DFT results

Within DFT (LDA), a Bi_Hf center (site 2 of 2) in Ba4Hf3S10 (space group No. 139) (on 1 of 6 sublattice sites) is found to have a theoretical maximum gap around the Fermi energy of 0.501 eV and a theoretical HOMO-LUMO gap of 0.000 eV. A neutral V_In center (site 2 of 4) in ordered In0.875Ga0.125P0.5As0.5 (space group No. 25) (cell size N_atoms = 32) was studied in r2SCAN+D4, where its theoretical maximum gap around the Fermi energy equals 0.647 eV and its theoretical HOMO-LUMO gap equals 0.000 eV. Ge substituting for Si in Cu2ZnSiSe4 (space group Pmn21) (1 in 4) was studied in HLE16, where its theoretical maximum gap around the Fermi energy equals 1.121 eV and its theoretical HOMO-LUMO gap equals 1.121 eV. In the lab, undoped Cu2ZnSiSe4 (wurtz-stannite, Pmn21) shows a band gap of 2.15 eV (indirect, E perpendicular to c, extrapolated to 0 K). A Na_Li center (site 2 of 3) in Li7TaO6 (space group No. 146) (on 1 of 14 sublattice sites) was studied in hybrid DFT (HSE06), where its theoretical maximum gap around the Fermi energy equals 6.085 eV and its theoretical HOMO-LUMO gap equals 6.085 eV. S substituting for O (site 3 of 3) in NaPb2O6I (space group P21/c) (1 in 24) was studied in GW (G₀W₀@r2SCAN), where its theoretical maximum gap around the Fermi energy equals 4.303 eV and its theoretical HOMO-LUMO gap equals 4.303 eV. Within HSE06+D3(BJ), a Te_S center (site 1 of 2) in SnPt3S4Se4 (space group No. 164) (on 1 of 16 sublattice sites) is found to have a theoretical maximum gap around the Fermi energy of 0.849 eV and a theoretical HOMO-LUMO gap of 0.849 eV. A neutral Cr_Al center in ZnCrAlS4 (space group No. 74) (cell size N_atoms = 28) was studied in hybrid DFT (HSE06), where its theoretical maximum gap around the Fermi energy equals 2.081 eV, its theoretical HOMO-LUMO gap equals 2.081 eV, its total spin moment m_s of the cell equals 15 Bohr magnetons and its maximum local spin moment equals 2.967 Bohr magnetons. Within hybrid DFT (HSE06), a neutral Li_Fe center in LiFeO3 (space group No. 148) (cell size N_atoms = 40) (remark: doubtful) is found to have a theoretical maximum gap around the Fermi energy of 0.790 eV. Mg2Ag2Ga2Se5I (space group No. 8) (mid pair) was studied in DFT (r2SCAN) (remark: doubtful), where its theoretical maximum gap around the Fermi energy equals 0.365 eV. Cu2HgSnS2Se2 (space group No. 42) was studied in N12-SX, where its theoretical maximum gap around the Fermi energy equals 0.585 eV and its theoretical HOMO-LUMO gap equals 0.585 eV. A Mo_Al center in chalcopyrite AgAlS2 (space group No. 122) (on 1 of 10 sublattice sites) was studied in hybrid DFT (HSE06), where its theoretical maximum gap around the Fermi energy equals 1.619 eV, its theoretical HOMO-LUMO gap equals 1.619 eV, its total spin moment m_s of the cell equals 1 Bohr magnetons and its maximum local spin moment equals 0.674 Bohr magnetons. Experimentally, undoped AgAlS2 (chalcopyrite, I-42d) has a band gap of 3.13 eV. Within r2SCAN+D3(BJ)-ATM, NaBiZr2O6 (space group No. 12) is found to have a theoretical maximum gap around the Fermi energy of 3.602 eV and a theoretical HOMO-LUMO gap of 3.602 eV.